DFT results

a ScAuAg(110) slab (space group P4/mmm) (t_film = 7.4 Å) was studied in r2SCAN, where its surface energy equals 1.2 J/m².

Within HSE06, the (001) surface of Mn5Ga6 (space group Immm) (11.8 Å film) is found to have a net magnetic moment of 1.8 μB per atom.

Ge2SnSi3C6 (space group P1) was studied in r2SCAN, where its density equals 4.781 g/cm³, its mean distance to the nearest neighbour equals 1.796 Å, its lattice constant a equals 5.599 Å, its lattice constant b equals 5.603 Å, its lattice constant c equals 5.702 Å and its mean distance from Si to its 2 nearest neighbours equals 1.934 Å.

Within HSE06, Zr₂S (space group P3̄m1) is found to have a density of states within about 0.2 eV of the Fermi level of 0.273 states/eV per atom and a mean Fermi velocity of 5.105 10⁵ m/s.